{"formula": "Sr4TiCoO8", "sg": "No. 65", "case": "O-site As (next to 1 Co), substituted fraction x = 1/16", "xc": "r2SCAN+rVV10", "remark": "doubtful: the run may have ended in a false, metastable or unconverged electronic or spin state", "calculated largest Eg near the Fermi energy [eV]": 0.606, "calculated E_gap (HOMO-LUMO) [eV]": 0.128}
{"formula": "ZnHfN2", "sg": "No. 156", "case": "N-site Si (6-fold site), substituted fraction x = 1/18", "xc": "GGA-PBEsol", "calculated largest Eg near the Fermi energy [eV]": 0.838, "calculated E_gap (HOMO-LUMO) [eV]": 0.086}